Simulation summary

r2SCAN+U predicts that LiWF6 (P-1) has a mean Bader basin volume (Li) of 2.9 Å³, a mean Bader basin volume (W) of 9.4 Å³ and a mean Bader basin volume (F) of 15.0 Å³.